Q: What does DFT (r2SCAN) give for α-ThSi2-type LaSi2 [I41/amd]?
A: The L* value is 77, the a* is 1, the CIELAB b* is 6 and the CIELAB chroma is 6.

Task: estimate the r2SCAN+rVV10 result for Ge2AsS2 [C2/m].
Answer: L* value 62, a* 8, CIELAB b* -3 and CIELAB chroma 9

Q: What does r2SCAN+rVV10 give for Y6Rh2AuTe3 [C2/m, no. 12]?
A: The L* value is 63, the a* is -4, the CIELAB b* is -6 and the CIELAB chroma is 7.

Task: estimate the DFT (r2SCAN) result for the Sc-Mg-Pd-Cu compound Sc$_4$MgPdCu$_2$ [R$\bar{3}$m].
Answer: L* value 74, a* -1, CIELAB b* 7 and CIELAB chroma 7

Task: estimate the DFT (r2SCAN) result for Sc6PdAl5 [Cmmm].
Answer: L* value 79, a* 0.00, CIELAB b* 5 and CIELAB chroma 5

Task: estimate the DFT (r2SCAN) result for Sr2RhCu3Ge4 [P-4m2].
Answer: L* value 81, a* 1, CIELAB b* 17 and CIELAB chroma 17

Task: estimate the DFT (r2SCAN) result for the Y-Zn compound YZn [Cmcm].
Answer: L* value 80, a* -4, CIELAB b* 19 and CIELAB chroma 19

Task: estimate the DFT (r2SCAN) result for Ti$_4$InAsN$_2$ [P$\bar{6}$m2].
Answer: L* value 77, a* 3, CIELAB b* 0.00 and CIELAB chroma 3

Task: estimate the DFT (r2SCAN) result for the Pd-Zn-In compound Pd$_2$ZnIn [Fm$\bar{3}$m].
Answer: L* value 80, a* 12, CIELAB b* 27 and CIELAB chroma 30

Task: estimate the DFT (r2SCAN) result for KPdF6 [R-3m].
Answer: L* value 27, a* 19, CIELAB b* -12 and CIELAB chroma 22

Task: estimate the DFT (r2SCAN) result for the Hf-Ni-Pt compound HfNi$_2$Pt [P4/mmm].
Answer: L* value 82, a* 0.00, CIELAB b* 0.00 and CIELAB chroma 0.00

Task: estimate the DFT (r2SCAN) result for WPdB [Cmcm].
Answer: L* value 82, a* -1, CIELAB b* 4 and CIELAB chroma 4

Q: What does DFT (r2SCAN) give for the Sr-Zn-Ga compound Sr$_4$ZnGa$_3$ [Imm2]?
A: The L* value is 76, the a* is 2, the CIELAB b* is 2 and the CIELAB chroma is 3.

Q: What does DFT (r2SCAN) give for the Ba-Pd-Sn compound Ba$_3$Pd$_2$Sn$_7$ [Cmmm]?
A: The L* value is 78, the a* is 3, the CIELAB b* is 4 and the CIELAB chroma is 5.

Q: What does DFT (r2SCAN) give for the Ta-V-Pt compound TaVPt$_6$ [P4/mmm]?
A: The L* value is 81, the a* is 1, the CIELAB b* is -2 and the CIELAB chroma is 2.

Q: What does DFT (r2SCAN) give for La$_4$Pd$_2$O (lanthanum palladium oxide) [I4/mmm]?
A: The L* value is 75, the a* is -4, the CIELAB b* is 13 and the CIELAB chroma is 13.

Task: estimate the DFT (r2SCAN) result for the Mo-Zn compound MoZn [I4/mmm].
Answer: L* value 79, a* -2, CIELAB b* 2 and CIELAB chroma 2

Task: estimate the DFT (r2SCAN) result for ordered Hf$_3$In$_{0.5}$Ga$_{0.5}$ [P4/mmm].
Answer: L* value 81, a* 3, CIELAB b* 5 and CIELAB chroma 6

Task: estimate the DFT (r2SCAN) result for La$_2$RhB$_{10}$ (lanthanum rhodium boride) [Pbam].
Answer: L* value 69, a* 2, CIELAB b* 4 and CIELAB chroma 5

Q: What does DFT (r2SCAN) give for the Sr-Y-Pd compound SrYPd$_{10}$ [Pmmm]?
A: The L* value is 82, the a* is -1, the CIELAB b* is 6 and the CIELAB chroma is 6.

Task: estimate the r2SCAN+rVV10 result for Cs$_4$Hg$_3$Br$_{10}$ (cesium mercury bromide) [I4/mmm].
Answer: L* value 47, a* -1, CIELAB b* 1 and CIELAB chroma 2

Q: What does DFT (r2SCAN) give for the Ru-Rh compound RuRh$_8$ [I4/mmm]?
A: The L* value is 93, the a* is -1, the CIELAB b* is 3 and the CIELAB chroma is 3.

Q: What does DFT (r2SCAN) give for YSc5Mg6 [Immm]?
A: The L* value is 80, the a* is -3, the CIELAB b* is 3 and the CIELAB chroma is 4.

Task: estimate the DFT (r2SCAN) result for Sr$_2$Au$_3$Sb (strontium gold antimonide) [Fmmm].
Answer: L* value 75, a* 3, CIELAB b* 5 and CIELAB chroma 6

Q: What does DFT (r2SCAN) give for the Ca-Pd-Ga compound Ca$_2$PdGa$_7$ [P$\bar{4}$m2]?
A: The L* value is 81, the a* is 0.00, the CIELAB b* is -2 and the CIELAB chroma is 2.

Q: What does DFT (r2SCAN) give for Rh2Ir2Cu [P-3m1]?
A: The L* value is 88, the a* is 1, the CIELAB b* is 4 and the CIELAB chroma is 4.

Task: estimate the DFT (r2SCAN) result for the Sr-Ni-Ga compound Sr$_3$Ni$_3$Ga$_8$ [Immm].
Answer: L* value 78, a* 1, CIELAB b* 4 and CIELAB chroma 4

Task: estimate the DFT (r2SCAN) result for Sr2CuZn6Al [R-3m].
Answer: L* value 84, a* -1, CIELAB b* 2 and CIELAB chroma 2

Task: estimate the DFT (r2SCAN) result for CaAlGe [Pnma].
Answer: L* value 75, a* 0.00, CIELAB b* -4 and CIELAB chroma 4

Task: estimate the DFT (r2SCAN) result for LaNi$_5$B$_2$ (lanthanum nickel boride) [Immm].
Answer: L* value 82, a* 0.00, CIELAB b* 4 and CIELAB chroma 4

Q: What does DFT (r2SCAN) give for the Ag-Zn compound Ag$_4$Zn [R$\bar{3}$m]?
A: The L* value is 95, the a* is -1, the CIELAB b* is 4 and the CIELAB chroma is 4.

Task: estimate the DFT (r2SCAN) result for β-NbH.
Answer: L* value 78, a* 0.00, CIELAB b* 3 and CIELAB chroma 3